## tetragonal HfO2, -1% biaxial strain in the (001) plane
rSCAN results
calculated band gap: 5.30 eV
measured: unstrained HfO2 (phase not stated): band gap 5.6 eV

## monoclinic OsIrSe4 (space group P2/m), at 3 GPa
rVV10 results
calculated band gap: 0.00 eV

## WReSSe3 (space group P3m1)
r²SCAN+rVV10 results
calculated band gap: 0.00 eV

## LiYZn4Ge4 (space group P4mm)
optB88-vdW results
calculated band gap: 0.00 eV